Simulation summary

1. Ge3O9TiZr2 (P3, no. 143), Ga_{Ge} center (site 2 of 3), 1 of 9 replaced: DFT (LDA) (remark: doubtful: it includes the strain energy of another functional's geometry) substitution energy 0.83 eV
2. ZrPdAs (P63/mmc), Y substituting for Zr (site 1 of 2), 1 in 16: DFT-HSE06 (remark: doubtful: it includes the strain energy of another functional's geometry) substitution energy -1.21 eV
3. ordered GaTe0.375Se0.375S0.25 (Cm, no. 8), Cd_{Ga} center (site 4 of 8), 1 of 16 replaced: HSE06+D3(BJ) (remark: doubtful: it includes the strain energy of another functional's geometry) substitution energy 0.98 eV
4. φ-AgIn2 (I4/mcm, no. 140), Hf_{Ag} center, 1 of 8 replaced: DFT-r2SCAN substitution energy 0.33 eV